[r2SCAN] zinc-blende InP (F-43m, no. 216), tin-on-phosphorus substitution (SnP), q = -1: on-site force constant of Sn (in any direction) = 11.2 eV/Å²
[PBEsol] C (Fd-3m), Sn on C's site, neutral (remark: from a small supercell, whose images affect the defect strongly): on-site force constant of Sn (in any direction) = 51.9 eV/Å²
[r2SCAN] cubic BAs (F-43m, no. 216), tin-on-boron substitution (SnB), q = +1: on-site force constant of Sn (in any direction) = 20.0 eV/Å²
[PBEsol] zinc-blende InAs, tin-on-arsenic substitution (SnAs), q = -1 (remark: the host's gap nearly or wholly closes in this functional): on-site force constant of Sn (in any direction) = 9.7 eV/Å²